Calculated properties

Crystal, Case, Theory, Result
first intermediate in the aqueous cleavage of the Ge-Ge bond of Ge(OGeH3)2(GeH3)-GeH3 (a cluster model of germanium under its native oxide) by F⁻, "3 further explicit waters, etchant at 1 mol/L, direct path with no adduct; at this point: with the bond broken and a new group on the center", B3LYP-D4/C-PCM, Ge–Ge_LG distance (LG: leaving group) 4.256 Å; Ge-F bond length (entering group) 1.804 Å; angle of the new bond relative to the bond to the leaving group 164 °
second transition state in the aqueous cleavage of the Ge-Ge bond of Ge(GeH3)2(OH)-GeH3 (a cluster model of germanium) by water (helped by H3PO4), "3 further explicit waters, etchant at 1 mol/L, direct path with no adduct; at this point: 3 H transfers", B3LYP-D4/C-PCM, Ge–Ge_LG distance (LG: leaving group) 4.187 Å; magnitude of the imaginary frequency ν‡ 502 cm^-1
second intermediate in the aqueous cleavage of the Ge-Ge bond of Ge(OH)3-GeH3 (a cluster model of germanium) by water (helped by H3PO4), "3 further explicit waters, etchant at 1 mol/L, associative path; at this point: adduct", B3LYP-D4/C-PCM, Ge–Ge_LG distance (LG: leaving group) 2.464 Å